DFT results

A vacant In site at the P-core 30° Shockley partial dislocation in cubic InP (space group F-43m) (Burgers vector 1/6⟨112⟩, line along ⟨110⟩, glide plane (111), core structure: glide set, with its core atoms paired along the line, one defect per 16.7 Å of line) was studied in r²SCAN (remark: a neighbour fills the vacancy at the core or in the bulk), where its lowest-energy site to core center distance (q = +1) equals 0.6 Å.
Interstitial S at the 1/2⟨110⟩ 60° dislocation in Ir (space group Fm-3m) (Burgers vector 1/2⟨110⟩, line along ⟨110⟩, glide plane (111), one defect per 8.1 Å of line) was studied in PBEsol, where its lowest-energy site to core center distance equals 3.2 Å.